DFT results

1. Rb₂PdC₂ in P-3m1: DFT (PBE) net magnetic moment 0.00 μB/atom
2. Os₇IrB₂ in P3m1: DFT (PBE) formation energy -0.05 eV/atom
3. ordered WTe₁.₅S₀.₅ in R3m: HSE06 hybrid DFT calculated least direct gap 1.25 eV
4. LiTlS₂ in Pna2₁: r2SCAN meta-GGA calculated band gap 1.64 eV
5. LaLuN₂ in R-3m: HSE06 hybrid DFT formation energy -1.53 eV/atom
6. Fe₂OCl₄ in P-1: r2SCANh volume 26.1 Å³/atom
7. NaGaH₃ in P-3: r2SCAN meta-GGA net magnetic moment 0.00 μB/atom
8. Cs₂Hg₃Sn₂ in I2₁3: HSE06 hybrid DFT calculated least direct gap 0.34 eV